Simulation summary

pristine Pt(111), C atom (in C2H6N; bonded to 3 H and N; one of 2 alike) of the adsorbed product of the step Ti(NMe2)4 → Ti(NMe2)3* + NMe2*, coverage 0.94 per nm² by r²SCAN ΔSCF on r²SCAN+rVV10 geometries (remark: its lab check passed, but had no case like this; the program warned about the relaxation's electronic state; the product may have lower forms) -> C 1s binding energy (referenced to the Fermi level, calibrated to one measured line) 285.00 eV
(111)-oriented bixbyite In2O3 with a bare surface, C atom (bonded to H, 2 C and Hf; one of 5 alike) of intact adsorbed HfCp(NMe2)3, coverage 0.56 per nm² by PBEsol ΔSCF on r²SCAN+rVV10 geometries (remark: its lab check passed, but had no case like this; at best metastable, as a reacted form is lower) -> C 1s BE (vs. E_vac of the adsorbate-free surface, one-point calibration to experiment) 290.06 eV
adsorbate-free wurtzite-type ZnO(10-10), C atom (in C2H6Al; bonded to 3 H and Al) of the adsorbed product of the step AlMe3 → AlMe2* + Me*, coverage 0.75 per nm² by PBEsol ΔSCF on r²SCAN+rVV10 geometries (remark: its lab check passed, but had no case like this; the product may have lower forms) -> C 1s BE (vs. E_vac of the adsorbate-free surface, one-point calibration to experiment) 288.70 eV
bare InAs(110) surface, C atom (in C2H5; bonded to 2 H and C, and to In of the surface) of the adsorbed product of the step ZnEt2 → ZnEt* + Et*, coverage 0.64 per nm² by HSE06 ΔSCF on r²SCAN+rVV10 geometries (remark: its lab check passed, but had no case like this; the product may have lower forms) -> C 1s BE (vs. E_vac of the adsorbate-free surface, one-point calibration to experiment) 287.96 eV
α-cristobalite SiO2(101) surface with 4.9 NH2 groups per nm², C atom (in C6H18N3Sn; bonded to 3 H and N; one of 6 alike) of the adsorbed product of the step N-H* + Sn(NMe2)4 → N-Sn(NMe2)3* + HNMe2, coverage 0.61 per nm² by HSE06 ΔSCF on r²SCAN+rVV10 geometries (remark: its lab check passed, but had no case like this; one of several forms of this termination; the surface is metastable, as it has a lower form; the product may have lower forms) -> C 1s BE (vs. E_vac of the adsorbate-free surface, one-point calibration to experiment) 290.19 eV
a-Al2O3 (7.2 F/nm²), C atom (bonded to H, 2 C and Pt, and to Al of the surface) of intact adsorbed Pt(MeCp)Me3, coverage 0.90 per nm² by r²SCAN ΔSCF on r²SCAN+rVV10 geometries (remark: its lab check passed, but had no case like this; one small patch, and a learned potential made the glass; the surface is metastable, as it has a lower form) -> C 1s BE (vs. E_vac of the adsorbate-free surface, one-point calibration to experiment) 290.77 eV
clean Si0.5Ge0.5(100)-p(2×2) with buckled dimers, C atom (bonded to H and 2 O) of intact adsorbed HCOOH, coverage 0.82 per nm² by HSE06 ΔSCF on r²SCAN+rVV10 geometries (remark: one random arrangement of the alloy; less sure, as electrons probably drifted into a level that the hole pulls down) -> C 1s BE (vs. E_vac of the adsorbate-free surface, one-point calibration to experiment) 293.61 eV
Ge(100)-(2×1):H,OH with one of each on every dimer and all OH along the same edge of the row, C atom (in C8H25HfN4; bonded to 3 H and N; C-N 1.45 Å; one of 4 alike) of reacted Hf(NMe2)4 (turned into C8H26HfN4O (with H2O from the slab, on Ge and O)), coverage 0.78 per nm² by PBEsol ΔSCF on r²SCAN+rVV10 geometries (remark: its lab check passed, but had no case like this; other products may be lower) -> C 1s BE (vs. E_vac of the adsorbate-free surface, one-point calibration to experiment) 289.75 eV